an unsupported 6-cation-layer (111) slab cleaved from ferroelectric o-ZrO2 (Pca21) (polar axis c, with 1 × (OH⁻ added on the positive face and H⁺ added on the negative face), doped with 1 Al for Zr and 1 interstitial H per 46 Å² cell, dopants in the outermost cation layer at the polarization's positive face) was studied in PBEsol on r²SCAN+rVV10 geometries (remark: not checked against measurements), where its dissolution energy of aluminium from α-alumina and H2O, with monoclinic ZrO2 as by-product equals -0.261 eV per Al. an unsupported 6-cation-layer (111) slab cleaved from ferroelectric o-HfO2 (Pca21) (polar axis c, with 1 × (OH⁻ added on the positive face and H⁺ added on the negative face), doped with 1 Al for Hf and 1 interstitial H per 45 Å² cell, dopants in the outermost cation layer at the polarization's positive face) was studied in one-shot HSE06 on r²SCAN+rVV10 orbitals and geometries (remark: not checked against measurements), where its dissolution energy of aluminium from α-alumina and H2O, with monoclinic HfO2 as by-product equals -0.394 eV per Al.